We ran HSEsol on the (010) face of monoclinic Ge2BiSbTe5 [Cm] (12.1 Å thick) and found that its electron affinity χ is 4.01 eV.
When the (110) face of cubic PdFeMnSi [F-43m] (4.1 Å thick) is calculated with PW91, the total magnetic moment per atom is 1.28 Bohr magnetons per atom.
When a Ba-on-La substitution (Ba_La) (site 4 of 5) in trigonal YLa5O9 [P3m1] (1/15 substitution) is calculated with GGA-PBE, the lattice parameter along the a axis is 3.920 Å, the c lattice constant is 18.52 Å, the average distance from the dopant site to its 4 nearest neighbors is 2.582 Å and the relative change in mean atomic volume is 1.352 %.
When the (001) face of monoclinic NiCoSi2 [P21] (13.3 Å thick) is calculated with vdW-DF2, the work function is 4.78 eV.
When triclinic BiSbAsPO10 [P1] is calculated with MACE-MPA-0 (machine-learned potential), the bulk modulus B is 59 GPa.
When rhombohedral B4N3P [R-3m] is calculated with PET-MAD-S 1.6+D3(BJ) (machine-learned potential), the elastic stiffness constant C11 is 441.6 GPa, the elastic stiffness constant C12 is 48.59 GPa, the elastic stiffness constant C13 is 7.41 GPa, the elastic stiffness constant C33 is 15.88 GPa and the elastic stiffness constant C44 is 0.04 GPa.
We ran GGA-PBE on rhombohedral Hf3La4O12 [R-3] and found that its mh* (harmonic average over directions) is 1.121 m0.
We ran PET-OMAD-S (machine-learned potential) on In substituting for Cd in CdZn2O3 [P3m1] (1 in 4) and found that its energy of substitution is -0.77 eV.
We ran r2SCAN+D3(BJ) on a 2D slab of 2H-WSSe (thickness of 2 layers) and found that its average distance from each atom to its closest neighbor is 2.451 Å, its height difference Δz between the highest and lowest atoms is 9.627 Å and its average spacing between adjacent layers is 6.398 Å.
When the (100) face of orthorhombic ZrCs2PAs [Immm] (10.4 Å thick) is calculated with GGA-PBE, the work function is 2.79 eV.
We ran GGA-PBEsol on TaNb2CN2 [P-6m2] (under +1.5% of biaxial strain in the (0001) plane (on the ordered crystal's own axes)) and found that its near-Fermi-level density of states (DOS, window half-width ≈ 0.4 eV) is 0.400 states/eV per atom.
We ran GGA-PBE on hexagonal Mn2SbAs [P-6m2] and found that its ρ is 7.060 g/cm3, its average distance from each atom to its closest neighbor is 2.599 Å, its mean Sb–neighbor distance (6 nearest neighbors) is 2.691 Å and its mean As–neighbor distance (6 nearest neighbors) is 2.568 Å.
When PbGeBi2Te5 [P1] is calculated with PET-OMAD-S (machine-learned potential), the Debye temperature from elastic constants is 149.9 K.
When a neutral vacant Ga site (Va_Ga) (next to 1 Ga and 3 Te) in a sheet of Ga6Te3SeS2 (36-atom host supercell, chemical potentials taken from the elemental phases) is calculated with GGA-PBEsol (remark: doubtful), the E_f is 1.38 eV.
We ran GGA-PBEsol on the (111) face of bcc Au (17.8 Å thick) and found that its near-Fermi-level density of states (DOS, window half-width ≈ 0.2 eV) is 0.305 states/eV per atom.
We ran GGA-PBEsol on a Ce-on-In substitution (Ce_In) (site 2 of 2) in bixbyite In2O3 [Ia-3] (1/16 substitution) and found that its lattice parameter along the a axis is 10.23 Å, its average distance from the dopant site to its 6 nearest neighbors is 2.264 Å and its relative change in mean atomic volume is 2.156 %.